First-principles data

Crystal; Space group; Functional; Excess enthalpy over a mechanical mixture of Fm3̄m CsCl and Fm3̄m AgCl [meV per atom]
cesium silver chloride CsAgCl₂; P4/mmm, No. 123; GGA-PBEsol; 283.2